Simulation summary

Compound  Case  Method  Remark  Ga 1s XPS binding energy shift (initial-state approximation) referenced to the mean of all Ga sites in the defect-free film [eV]  Ga 1s BE shift (initial state only, same atom, defective minus pristine) [eV]
amorphous InGaZnO4 (cooled at 270 K/ps)  Ga atom (bonded to 4 O; 2.60 Å from the defect) at interstitial H (charge -1; as a hydroxyl; nearest metals Ga at 2.5 Å, Zn at 2.6 Å, Ga at 2.6 Å, In at 2.8 Å and Ga at 3.0 Å)  r²SCAN  not checked against measurements; a learned potential made the glass; metals trap two of the electrons, and in HSE06 such forms are almost never as stable as charge +1; includes a lasting rearrangement of the glass; without the cell's charged background, about 0.2 eV higher per unit of positive charge; with the core hole its sign may differ  0.56  0.33